Computed values

PBEsol gives rhombohedral ordered Sc<sub>0.2</sub>In<sub>0.4</sub>Ga<sub>0.4</sub>N in R3m, rhombohedral (remark: without LO-TO splitting) a highest Γ-point phonon frequency of 684 1/cm. LDA predicts that orthorhombic Mo<sub>3</sub>TaHf<sub>2</sub> in Cmm2, orthorhombic has a DOS within ~0.2 eV of E<sub>F</sub> of 1.078 states/eV per atom. r2SCAN+D4 gives monoclinic ordered In<sub>1.5</sub>Al<sub>0.5</sub>S<sub>3</sub> in Cm, monoclinic an average volume per atom of 23 Å³ per atom. rVV10 predicts that SiH4 in C2/c (at 8 GPa) has an average volume per atom of 8 Å³ per atom. TPSSh predicts that tetragonal TaLiNa<sub>2</sub>S<sub>4</sub> in P-42m, tetragonal (-1% axial strain in the [100] direction) has a calculated electronic band gap of 4.0 eV. HSE06 predicts that tetragonal CaCs<sub>2</sub>I<sub>4</sub> in I4/mmm, tetragonal (under biaxial strain of +1.6% in the (001) plane) has a calculated electronic band gap of 4.7 eV. r2SCANh gives tetragonal NbTl<sub>2</sub>RbSe<sub>4</sub> in I-42m, tetragonal (pressurized to 3 GPa) a calculated electronic band gap of 2.4 eV. OFR2 gives orthorhombic CuNi<sub>2</sub>Ta in Pmmm, orthorhombic an average volume per atom of 12 Å³ per atom. MACE-MPA-0 (machine-learned potential) predicts that V6AlGe in Pm-3 has a wavenumber of the lowest-lying optical phonon at the Brillouin zone centre (negative if imaginary) of 80.18 1/cm. HSE06 predicts that tetragonal ZnAg<sub>2</sub>SiTe<sub>4</sub> in I-42m, tetragonal has a highest Gamma-point phonon wavenumber of the calculated cell of 356.8 1/cm. PBEsol gives TaPd2 in I4/mmm a stiffness matrix element C44 of 92.95 GPa, an isotropically averaged Drude plasma energy of 4.222 eV, a ħω_p,ab of 4.260 eV, a Drude ħω_p (c-axis component) of 4.146 eV, a bulk resistivity × MFP, directional mean of 13.94 10⁻¹⁶ Ω m² and a ρ<sub>0λ</sub> within the basal plane of 13.95 10⁻¹⁶ Ω m². AM05 predicts that CsMgAgS2 in Cmme (-3% biaxial strain in the (010) plane) has an elastic strain energy of 8.091 meV per atom and a mean in-plane stress σ<sub>∥</sub> (positive = tensile) of -1.667 GPa. PBEsol gives LaYPtCu in Amm2 an average volume per atom of 23 Å³ per atom. r2SCAN predicts that tetragonal Cu<sub>2</sub>MgGeTe<sub>4</sub> in I-42m, tetragonal has an average volume per atom of 28 Å³ per atom. r2SCAN predicts that trigonal LaLi<sub>2</sub>S<sub>3</sub> in P-3m1, trigonal has a heat of formation of -1.6 eV per atom. r2SCAN gives rhombohedral MoV<sub>2</sub>TaO<sub>6</sub> in R3, rhombohedral (pressurized to 2.5 GPa) (remark: doubtful) an average volume per atom of 11 Å³ per atom.